DFT results

compound; case; method; remark; result
Cu2O(100) slab with 5.6 bridge-bonded OH per nm² (native Cu oxide model); "reaction Ru(EtCp)2 → C14H17Ru* + H* (by C-H scission; Ru(EtCp)2 = bis(ethylcyclopentadienyl)ruthenium) at a full inhibitor layer of aniline (bound by aniline + OH* → C6H6N* + H2O; 4.2 per nm²), surface cell area 1.43 nm², p = 10 Pa"; transition-state theory on r²SCAN+rVV10; "not checked against measurements; a surface atom is drawn up, over an unknown barrier; from a constrained structure, not a true saddle; the final products' energy is unknown; with estimated vibrations"; "log10(r_net / s⁻¹) per site at 150 °C, competing reactions neglected -34.7; log10(r_net / s⁻¹) per site at 250 °C, competing reactions neglected -28.1; log10(r_net / s⁻¹) per site at 350 °C, competing reactions neglected -23.7"
gaseous AlF3(CO); name: carbonyltrifluoroaluminium; ωB97M-V//ωB97X-D3(BJ); not checked against measurements; "EA_vert 0.11 eV; AEA 1.25 eV; VDE of the anion 2.49 eV"